DFT results

Li2CdSTe in P3m1, trigonal, under biaxial strain of +4.5% in the (0001) plane
functional: r2SCAN+SOC
electron effective mass: 0.17 electron masses

Sn2SeTe in Pmn21, orthorhombic, under uniaxial strain of +1.6% in the [100] direction
functional: r2SCAN
electron effective mass: 0.22 electron masses

Pb2H6Zn in P21/c, monoclinic
functional: r2SCAN+rVV10
electron effective mass: 0.31 electron masses

Pb3Sn2SSe4 in R3m, rhombohedral
functional: r2SCAN
remark: doubtful: the gap is so narrow that the bands may be inverted
electron effective mass: 0.11 electron masses

C2H6Hg in P21/c, monoclinic
functional: vdW-DF2
electron effective mass: 0.90 electron masses

C13H12Cl2N2OZn in P-1
functional: rVV10
remark: doubtful: the cell isn't fully relaxed
electron effective mass: 6.12 electron masses

Na4TeO5 in I4, tetragonal
functional: HSE06
electron effective mass: 0.48 electron masses

PdTe2Br6 in P-1, triclinic, at 6 GPa
functional: HSE06+D3(BJ)
electron effective mass: 0.45 electron masses

Sr2SI2 in R-3m, rhombohedral
functional: mBJ
electron effective mass: 0.92 electron masses

HfZr2Pt4Bi4 in Ama2, orthorhombic
functional: r2SCAN
remark: doubtful
electron effective mass: 0.23 electron masses

LiICl2 in P63/mmc, at 2 GPa
functional: vdW-DF-cx
electron effective mass: 0.47 electron masses

NaSrHgBi in F-43m, cubic
functional: mTASK
electron effective mass: 0.25 electron masses

M'-lutetium orthotantalate, under biaxial strain of -1% in the (100) plane
functional: mBJ
electron effective mass: 2.58 electron masses

SrZn2O3 in Immm, orthorhombic
functional: MGGAC
electron effective mass: 0.31 electron masses

K2ScTlBr6 in R3, rhombohedral
functional: PBEsol
remark: doubtful
electron effective mass: 3.23 electron masses

magnesium germanium nitride in Cm, monoclinic
functional: r2SCAN
electron effective mass: 0.23 electron masses

PbCr2O5 in P21/m, monoclinic
functional: HSE06
remark: not the ground state; doubtful
electron effective mass: 4.82 electron masses

Y2SeO6 in I-42m, tetragonal, at the lattice parameters of Y2SO6
functional: rMS-RPBEl
electron effective mass: 0.82 electron masses

Sr2Pb4O4BrCl3 in P1, triclinic, under biaxial strain of -1% in the (001) plane
functional: rev-vdW-DF2
electron effective mass: 0.55 electron masses

LuSbO4 in I41/a, tetragonal
functional: BEEF-vdW
electron effective mass: 0.35 electron masses

Cd4GeSiO8 in P2/m, +2.4% biaxial strain in the (010) plane, other dimensions held
functional: r2SCAN
electron effective mass: 0.18 electron masses

B2ClBr5 in Pm, monoclinic
functional: r2SCAN+D3(BJ)
electron effective mass: 2.04 electron masses

MgCd3S2Se2 in R3m
functional: TASK
electron effective mass: 0.21 electron masses

SiCl4 in I-43m, at 1 GPa
functional: r2SCAN+D3(BJ)
electron effective mass: 0.80 electron masses